Compound  Symmetry  Case  Functional  Remark  Result
diamond cubic Si  Fd-3m  Te on Si's site next to interstitial O, charge 0, Cs symmetry, local vibrational mode: the 2nd highest of 2, mostly of atoms other than the defect's O  HSE06 at r²SCAN's lattice  -  harmonic frequency calculated in the 64-atom host supercell with one k-point 647 cm⁻¹
Q³ α-cristobalite SiO$_{2}$(101) surface (4.9 SiOH nm⁻²)  -  band of the N-C stretch of CH2 bonded to C and N (mixed with the N-C stretch of CH3 bonded to N; skeletal bend at Hf bonded to three N and two O; the higher in wavenumber of 2 such; one mode per cell) at the reacting site after the step O-H* + Hf(NEtMe)4 → O-Hf(NEtMe)3* + HNEtMe, cell area 1.6 nm²  rev-vdW-DF2  such values missed their lab check in r2SCAN+rVV10; the product may have lower forms  ω$_{harm}$ 1146 cm⁻¹
monoclinic HfO$_{2}$  -  H–Zr defect pair (H$_\text{i}$–Zr$_\text{Hf}$), charge +1, C1 symmetry, local vibrational mode: the highest of 2, mainly a stretch of O-H  PBEsol at r²SCAN's lattice  -  harmonic vibrational wavenumber 3251 cm⁻¹
(0001)-oriented α-Al$_{2}$O$_{3}$ with a hydroxylated surface (5.1 terminal and 5.1 bridging OH sites/nm²)  -  band of the O-H stretch of OH bonded to three Al (7 modes per cell), cell area 1.4 nm²  rev-vdW-DF2  such values missed their lab check in r2SCAN+rVV10  intensity-weighted band centre (harmonic) 3495 cm⁻¹
hydrogen-terminated Si-face 4H-SiC(0001) surface (one H on each surface Si)  -  band of the antisymmetric deformation of CH3 bonded to Si (6 modes per cell) at the reacting site after the step Si-H* + SiMe3(NMe2) → Si-SiMe3* + HNMe2, cell area 1.0 nm²  r²SCAN+rVV10  the product may have lower forms  intensity-weighted band centre (harmonic) 1446 cm⁻¹; vibrational wavenumber in the harmonic approximation with hydrogen exchanged for deuterium 1044 cm⁻¹